Simulation summary

T1-phase sodium niobate, (001) plane strained biaxially by -1.5% by DFT-PBEsol → largest Nb–ligand distance in the first coordination shell 1.986 Å, strain along the (001) plane normal 0.728 %